When orthorhombic Na₃Er₄CuPd₂₄O₃₂ in Imm2 is calculated with HSE06, the crystal density is 8.58 g/cc and the ΔE vs. competing phases is 26 meV per atom.

We ran r2SCAN+U on tetragonal Sr₄₀YCu₁₅O₆₄ in I4̄m2 and found that its crystal density is 5.39 g/cc and its ΔE vs. competing phases is 59 meV per atom.